Simulation summary

r2SCAN molecular dynamics gives the recoil ejection of WCl from the surface of surface obtained by adding 4.7 Cl atoms per nm² to bare W(110) (kick along the outward normal to the group WCl as a whole with ligands that it shared with its neighbours, which has 10 W-W, 1 W-Cl and 2 Cl-W bonds to the surface and whose W lies 1.83 Å below the highest atom, 0.85 nm² cell at 0 K, one trajectory after a recoil of 13.84 eV) a kinetic energy of the WCl along the normal (at 15.72 fs) of 12.21 eV, a kinetic energy of the WCl along the normal (at 32.84 fs) of 9.35 eV, a kinetic energy of the WCl along the normal (at 52 fs) of 7.33 eV, a kinetic energy of the WCl along the normal (at 69.56 fs) of 5.94 eV, a kinetic energy of the WCl along the normal (at 95.32 fs) of 4.24 eV and a kinetic energy of the WCl along the normal (at 124.28 fs) of 2.89 eV.